Relaxed structures from a DFT study of a Si vacancy near the interface of SiO2 on Si(111)

They can include metastable forms and reference structures, such as a clean host or a free molecule. Learned potentials proposed many of the starting structures, and made any amorphous part.

A periodic cell (H12O170Si363, charge +2), relaxed in HSE06:
545
Lattice="11.5491 13.3358 0 -11.5491 13.3358 0 -0.2515 0.7446 30.4363" pbc="T T T"
H -6.874 16.428 0.356
Si -2.232 3.631 0.45
Si 7.535 13.523 0.633
Si 11.289 13.53 0.614
Si -2.085 16.927 0.576
Si 1.754 23.397 0.563
Si 0.019 6.814 0.739
Si -1.988 10.232 0.679
Si 1.821 10.239 0.727
Si 5.566 10.299 0.68
Si -6.028 10.392 0.684
Si -4.003 13.545 0.698
Si -0.151 13.589 0.699
Si 1.896 16.767 0.748
Si -0.024 20.168 0.734
Si 3.726 20.226 0.723
Si -2.02 23.54 0.672
Si 3.73 6.845 0.751
Si -3.992 6.875 0.84
Si 3.728 13.703 0.788
Si 5.581 16.912 0.836
Si 1.709 3.312 0.931
Si -8.018 13.577 0.923
Si -3.964 20.12 0.855
Si -9.894 12.274 1.246
Si -0.394 2.457 1.289
Si 7.541 9.114 1.344
Si -1.995 5.785 1.446
Si -4.014 9.202 1.35
Si 1.81 12.489 1.446
Si -0.147 15.816 1.445
Si 7.538 15.774 1.405
Si -7.842 9.126 1.472
Si -0.07 9.08 1.496
Si 3.721 9.097 1.509
Si -2.049 12.45 1.492
Si 9.437 12.415 1.469
Si 5.62 12.492 1.5
Si -3.947 15.777 1.502
Si 1.867 19.033 1.493
Si -1.972 19.094 1.502
Si -0.13 22.393 1.491
Si 1.903 5.632 1.592
Si -5.947 12.581 1.605
Si -6.083 16.786 1.556
Si 5.631 19.132 1.583
Si -5.91 19.125 1.66
Si 3.748 15.809 1.771
Si -9.239 14.99 2.953
Si 0.026 2.521 3.6
Si -9.63 12.57 3.567
Si -7.262 16.092 3.567
Si -3.913 9.161 3.747
Si 7.659 9.196 3.742
Si -1.937 5.782 3.805
Si -0.051 9.14 3.841
Si -7.774 9.189 3.824
Si -1.966 12.486 3.843
Si 1.868 12.504 3.816
Si 9.562 12.503 3.813
Si -0.012 15.84 3.82
Si 7.722 15.824 3.78
Si -0.018 22.543 3.83
Si 1.931 5.815 3.915
Si 3.805 9.172 3.857
Si -5.793 12.521 3.923
Si 5.714 12.513 3.85
Si -3.759 15.812 3.863
Si 1.891 19.125 3.85
Si -1.92 19.171 3.852
Si 5.694 19.171 3.908
Si -5.795 19.276 3.973
Si 3.842 15.83 4.053
Si -3.884 4.71 4.59
Si 0.004 4.678 4.598
Si -1.988 8.028 4.577
Si -5.83 8.085 4.611
Si 1.887 8.055 4.632
Si -7.773 11.448 4.58
Si -3.875 11.357 4.623
Si -0.042 11.372 4.612
Si 3.787 11.4 4.63
Si 7.648 11.39 4.601
Si 9.694 14.72 4.569
Si -3.86 18.07 4.622
Si -1.967 21.43 4.592
Si 1.877 21.377 4.603
Si 0.001 24.829 4.557
Si 3.879 4.767 4.704
Si 5.765 8.152 4.669
Si -5.695 14.747 4.668
Si -1.88 14.698 4.66
Si 1.88 14.705 4.67
Si 5.812 14.712 4.67
Si -0.028 18.043 4.656
Si 3.799 18.067 4.729
Si -3.898 4.72 6.948
Si -1.992 8.041 6.949
Si 9.581 14.739 6.937
Si -0.033 24.72 6.925
Si -0.07 4.699 6.954
Si 3.855 4.715 7.028
Si 1.879 8.044 6.975
Si -5.83 8.066 6.968
Si 5.744 8.088 7.011
Si -7.787 11.376 6.951
Si -3.894 11.365 6.974
Si -0.056 11.375 6.97
Si 3.79 11.387 6.991
Si 7.65 11.375 6.959
Si -5.779 14.749 7.006
Si -1.949 14.71 7.005
Si 1.857 14.701 7.022
Si 5.753 14.707 7.01
Si -0.036 18.047 7.001
Si -3.864 18.069 6.974
Si -1.974 21.397 6.96
Si 1.874 21.371 6.956
Si 3.797 18.057 7.051
Si -9.664 14.723 7.481
Si -0.053 6.936 7.732
Si -5.836 10.286 7.75
Si -1.965 23.62 7.743
Si 1.855 23.591 7.748
Si -0.107 0.239 7.784
Si -1.986 3.609 7.751
Si 1.883 3.677 7.774
Si -3.911 6.941 7.758
Si 3.813 6.953 7.761
Si -1.97 10.259 7.765
Si 1.862 10.262 7.76
Si 5.725 10.299 7.791
Si -7.676 13.58 7.786
Si -3.878 13.586 7.764
Si -0.056 13.578 7.81
Si 3.805 13.607 7.785
Si 7.676 13.59 7.753
Si -1.961 16.94 7.769
Si 1.872 16.93 7.796
Si 5.745 16.939 7.76
Si -5.769 16.957 7.791
Si -3.89 20.29 7.779
Si -0.05 20.28 7.756
Si 3.8 20.288 7.773
Si -1.987 3.615 10.098
Si -3.916 6.942 10.123
Si -0.05 6.937 10.095
Si 3.811 6.939 10.108
Si -5.837 10.275 10.112
Si -1.975 10.267 10.128
Si 1.851 10.252 10.109
Si 5.726 10.287 10.139
Si -3.894 13.588 10.116
Si 7.657 13.591 10.107
Si -5.78 16.946 10.125
Si -1.97 16.946 10.114
Si 1.87 16.934 10.139
Si 5.748 16.939 10.102
Si -3.896 20.282 10.141
Si -0.041 20.278 10.115
Si 3.796 20.275 10.117
Si -1.966 23.612 10.114
Si 1.846 23.58 10.101
Si 1.875 3.595 10.159
Si -11.62 13.594 10.175
Si -7.752 13.609 10.185
Si -0.07 13.583 10.16
Si 3.8 13.608 10.15
Si -0.078 2.499 10.884
Si -1.972 5.842 10.876
Si 1.884 5.842 10.898
Si -0.067 9.143 10.937
Si -7.766 9.161 10.875
Si -3.902 9.172 10.905
Si 3.789 9.164 10.874
Si -9.69 12.456 10.887
Si -5.807 12.482 10.932
Si 1.866 12.464 10.893
Si 5.732 12.5 10.933
Si -3.871 15.805 10.897
Si -0.065 15.821 10.896
Si 7.663 15.809 10.883
Si -7.713 15.863 10.892
Si 3.822 15.856 10.889
Si 5.709 19.15 10.904
Si -5.828 19.158 10.916
Si -1.961 19.173 10.893
Si 1.881 19.159 10.913
Si -3.89 22.514 10.912
Si -0.071 22.483 10.945
Si -1.999 12.479 10.959
Si 9.539 12.479 10.957
Si -0.071 2.493 13.229
Si -1.96 5.844 13.223
Si 3.777 9.157 13.212
Si -9.708 12.446 13.235
Si 1.848 12.447 13.234
Si -3.868 15.8 13.242
Si -0.067 15.823 13.235
Si 7.674 15.803 13.229
Si -7.715 15.883 13.24
Si 3.831 15.883 13.233
Si -1.951 19.174 13.239
Si 3.77 22.493 13.214
Si 1.89 5.819 13.262
Si -0.09 9.134 13.314
Si -3.904 9.175 13.268
Si -5.837 12.493 13.299
Si -2.034 12.49 13.332
Si 5.721 12.497 13.297
Si 9.519 12.492 13.333
Si -5.843 19.139 13.272
Si 5.696 19.137 13.261
Si 1.888 19.156 13.273
Si -3.891 22.509 13.273
Si -0.09 22.47 13.322
Si -9.649 14.713 13.825
Si 1.903 14.711 13.839
Si -3.876 4.703 13.919
Si -5.844 8.049 13.936
Si 5.713 8.052 13.941
Si -3.869 18.036 13.937
Si -0.045 4.715 14.006
Si 1.878 8.041 14.039
Si -7.77 11.359 14.022
Si 3.785 11.361 14.022
Si -5.814 14.743 14.024
Si 5.73 14.746 14.021
Si -0.04 18.04 14.026
Si 1.876 21.374 14.05
Si -2.029 8.024 14.129
Si -0.105 11.374 14.062
Si -1.96 14.723 14.122
Si 9.583 14.727 14.108
Si -2.025 21.353 14.139
Si -0.108 24.708 14.067
Si -3.949 11.361 14.178
Si 7.601 11.359 14.178
Si -7.765 18.073 14.174
Si 3.782 18.069 14.178
Si -9.615 14.686 16.106
Si 1.938 14.685 16.119
Si 7.692 18.001 16.229
Si -5.855 8.045 16.25
Si 5.697 8.042 16.255
Si -3.852 17.994 16.25
Si -0.019 4.72 16.35
Si 1.88 8.038 16.392
Si -7.814 11.344 16.368
Si 3.743 11.346 16.368
Si -0.173 11.369 16.419
Si -5.827 14.749 16.368
Si 5.723 14.751 16.361
Si -0.015 18.047 16.372
Si 1.878 21.373 16.402
Si -0.177 24.698 16.425
Si -2.072 7.959 16.529
Si -1.938 14.743 16.514
Si 9.61 14.745 16.499
Si -2.073 21.282 16.537
Si -4.008 11.342 16.596
Si 7.546 11.332 16.595
Si -7.776 18.074 16.615
Si 3.776 18.074 16.62
Si -11.471 13.625 17.045
Si -7.747 13.586 17.014
Si 3.807 13.587 17.024
Si 1.815 3.458 17.128
Si -4.098 6.794 17.144
Si 1.768 10.277 17.086
Si 0.081 13.628 17.06
Si 1.825 16.789 17.149
Si 5.805 16.983 17.144
Si 1.764 23.61 17.096
Si -1.933 3.685 17.209
Si -0.037 6.931 17.159
Si -3.933 13.647 17.183
Si 7.616 13.639 17.159
Si -5.749 16.982 17.15
Si -1.927 17.014 17.239
Si -4.104 20.123 17.162
Si -0.037 20.26 17.17
Si 3.853 7.055 17.289
Si -5.991 10.157 17.263
Si -2.066 10.185 17.3
Si 5.559 10.152 17.269
Si 3.857 20.391 17.293
Si -2.066 23.504 17.308
H -7.808 13.624 18.492
H 3.754 13.625 18.503
O -10.974 13.796 18.615
O 0.564 13.799 18.635
O 1.513 3.008 18.701
O -4.64 6.47 18.69
O 1.652 10.302 18.715
O 1.541 16.332 18.724
O 6.147 17.219 18.747
O -4.658 19.8 18.705
O 1.64 23.639 18.725
O -1.826 3.923 18.842
O 7.427 13.841 18.781
O -4.119 13.863 18.805
O -5.421 17.216 18.756
O 4.133 7.439 18.891
O -6.3 9.85 18.873
O 5.252 9.838 18.878
O -2.03 10.02 18.947
O -1.817 17.243 18.875
O 4.143 20.784 18.891
O -2.03 23.307 18.953
Si 0.175 6.821 19.491
Si -10.337 14.977 19.522
Si 1.213 14.972 19.546
Si 0.177 20.144 19.501
Si 6.561 18.515 19.637
Si -4.999 18.506 19.653
Si -7.003 8.727 19.84
Si 4.542 8.716 19.842
H 1.216 5.839 19.865
H 1.221 19.161 19.866
O -1.287 6.273 20.023
O -1.281 19.595 20.045
O 0.609 8.283 20.092
Si 1.621 9.558 20.14
O 7.955 11.675 20.133
O 0.616 21.606 20.1
Si 1.619 22.887 20.147
Si -2.027 4.826 20.183
O -3.595 11.714 20.168
Si -3.519 13.321 20.189
Si 8.026 13.283 20.156
O -8.977 14.471 20.229
Si -2.029 18.153 20.211
O -1.994 13.803 20.343
O 9.548 13.772 20.312
O 2.553 14.436 20.269
O -3.616 4.919 20.444
Si -2.659 10.416 20.382
O -3.622 18.249 20.449
Si -2.664 23.716 20.384
O 3.148 9.188 20.507
O 3.15 22.527 20.506
O 0.141 1.887 20.697
O 0.143 15.243 20.717
O -6.244 18.683 20.688
O 5.307 18.711 20.655
O -3.564 9.253 21.029
O -6.01 8.487 21.117
O 5.533 8.461 21.118
O -3.569 22.564 21.054
O 1.121 10.638 21.218
O 1.116 23.955 21.234
O -1.491 10.721 21.43
O -4.316 13.916 21.429
O 7.208 13.856 21.388
Si -0.89 14.228 21.433
Si 10.649 14.207 21.401
O -1.499 24.037 21.431
O -1.406 4.138 21.482
O -6.763 14.772 21.538
O -1.437 17.482 21.535
O 4.76 14.732 21.566
Si -8.361 14.833 21.668
Si 3.163 14.802 21.711
O -0.137 12.894 21.93
O -0.145 26.215 21.907
Si -4.829 9.149 22.032
Si 6.705 9.125 22.045
Si -0.111 11.284 22.016
Si -0.122 24.607 22.016
O -8.843 16.315 22.118
O 2.692 16.29 22.151
Si -6.376 18.817 22.297
Si 5.176 18.839 22.265
Si -5.525 14.235 22.411
Si 6.034 14.214 22.394
O 1.388 6.841 22.592
O -5.24 10.598 22.616
O 6.282 10.579 22.609
O 10.018 15.09 22.609
O 1.378 20.124 22.582
O -4.926 6.079 22.663
O -1.507 15.101 22.655
O -4.922 19.38 22.695
Si -1.129 3.318 22.828
O 3.932 6.423 22.775
O -8.871 13.788 22.8
O 3.929 19.767 22.756
O 2.642 13.773 22.855
Si -1.132 16.671 22.881
H 0.58 20.505 22.947
H 0.604 7.247 22.96
O 5.107 17.427 23.049
O -6.463 17.42 23.111
O 0.403 3.417 23.234
O -5.976 12.944 23.233
O 5.606 12.953 23.271
O 0.403 16.808 23.272
O -4.415 8.386 23.417
O 6.584 15.328 23.409
O -4.451 21.696 23.439
Si 1.966 3.389 23.506
O 0.01 10.826 23.547
O -5.038 15.305 23.502
Si 1.968 16.727 23.538
Si 2.537 6.341 23.618
Si 2.542 19.669 23.61
O -0.007 24.172 23.554
Si 6.028 11.537 23.875
Si -5.519 11.556 23.875
Si -4.515 6.882 23.984
Si -4.534 20.191 24.018
O -1.903 3.973 24.066
O 2.406 4.807 24.073
Si 5.966 16.609 24.139
O -1.914 17.298 24.133
O 2.452 18.139 24.092
Si -5.624 16.608 24.221
Si -9.276 14.034 24.351
Si 2.251 14.035 24.411
O -3.117 6.309 24.593
O -10.791 13.562 24.576
O -9.222 15.62 24.63
O -3.142 19.625 24.648
O 0.735 13.582 24.675
O 2.311 15.624 24.667
O -6.745 11.053 24.792
O 4.796 11.053 24.792
O 7.188 17.405 24.801
O 7.318 11.697 24.857
O -4.245 11.762 24.873
H -1.714 13.095 24.887
H 9.848 13.152 24.905
O -4.375 17.375 24.869
Si -2.921 4.742 25.014
O 2.352 7.142 25.026
Si 0.7 10.572 24.969
O 2.28 10.863 24.971
O 5.815 19.975 25.044
O 2.346 20.496 25.002
Si 0.698 23.928 24.971
O 2.282 24.208 24.961
Si -2.938 18.06 25.085
O -5.758 19.923 25.07
O 0.556 9.013 25.317
O -8.254 13.248 25.324
O 0.552 22.373 25.328
O 3.285 13.24 25.363
O 4.989 16.207 25.36
O -6.611 16.262 25.458
Si -8.017 11.666 25.569
Si 3.529 11.657 25.584
Si -0.457 13.055 25.631
Si -0.412 26.435 25.59
O -0.021 11.538 26.045
O -0.002 24.922 26.041
Si 1.441 7.921 26.106
Si 1.45 21.275 26.094
Si 7.5 11.911 26.451
Si -4.042 11.951 26.469
O -2.444 4.624 26.555
O -2.479 17.952 26.634
Si 5.74 19.622 26.623
Si -5.83 19.613 26.659
O -2.634 11.281 26.917
O 8.91 11.264 26.918
O -4.092 13.505 26.902
O 7.431 13.472 26.851
O 11.1 14.079 26.861
Si 5.067 16.604 26.922
O 0.312 7.108 26.966
O -0.602 13.962 26.95
Si -6.485 16.625 27.025
O 5.76 18.064 27.03
O 0.332 20.457 26.963
O -5.761 18.069 27.133
O -4.484 7.009 27.157
O 2.421 8.558 27.232
O 6.342 11.144 27.247
O 3.752 11.431 27.176
O -7.801 11.475 27.167
O -4.541 20.408 27.171
O 2.449 21.921 27.197
O 4.336 6.806 27.263
O -5.206 11.196 27.268
O 4.389 20.197 27.252
O 3.621 16.649 27.615
O 5.922 15.49 27.706
O 8.509 15.668 27.675
Si -2.189 3.681 27.836
O -0.923 9.35 27.84
O -5.662 15.465 27.772
O -3.088 15.71 27.823
O -7.905 16.687 27.795
O -0.935 22.688 27.811
O -0.644 3.191 27.909
Si 7.283 14.668 27.919
O 1.545 15.107 27.938
O -0.647 16.47 27.851
Si -2.163 17.016 27.913
Si 4.987 10.806 28.013
Si -6.569 10.865 28.022
Si -4.283 14.671 27.997
Si 3.732 21.423 28.04
Si -0.047 1.692 28.074
Si -0.643 7.762 28.103
Si 3.711 8.047 28.057
O 4.813 9.211 28.13
Si -2.246 10.257 28.102
Si -0.05 14.978 28.055
O -2.099 20.364 28.084
Si -0.66 21.099 28.074
Si -2.251 23.587 28.111
O -2.081 7.03 28.162
O -6.737 9.272 28.154
O -9.994 15.173 28.178
Si -3.582 7.613 28.309
O -3.48 9.22 28.266
Si -3.588 20.944 28.318
O -3.48 22.553 28.335
Si 2.67 15.964 28.708
Si -8.846 16.025 28.901
O -2.564 4.411 29.239
O 7.311 14.11 29.434
O 10.94 14.324 29.415
O -2.393 17.729 29.358
O -2.089 11.088 29.478
O 5.077 11.372 29.517
O -6.502 11.464 29.52
O -4.281 14.089 29.503
O -0.471 14.379 29.497
O -0.025 20.916 29.544
O 3.341 20.946 29.523
H 1.526 24.013 29.516
O -2.073 24.429 29.477
O 0.04 7.562 29.554
O 3.346 7.576 29.553
O 3.487 14.903 29.634
O 1.97 17.139 29.601
O -4.312 7.229 29.682
H 1.591 10.953 29.673
O -4.273 20.492 29.693
H 5.216 17.676 29.789
O 2.078 3.838 29.874
O -8.04 15.025 29.912
